rev-vdW-DF2 predicts that Ru(acac)(CO)<sub>2</sub>/Ru(10-11) (acac: acetylacetonate) has a shortest bond from adsorbate Ru to surface Ru of 2.60 Å, a minimum bond length from adsorbed-species hydrogen to surface ruthenium of 2.00 Å, a minimum bond length from adsorbed-species carbon to surface ruthenium of 1.90 Å, a minimum bond length from adsorbed-species oxygen to surface ruthenium of 2.14 Å, a r<sub>max</sub>(C–C), adsorbate-internal bonds of 1.51 Å and a maximum Ru-O bond length within the adsorbate of 2.08 Å.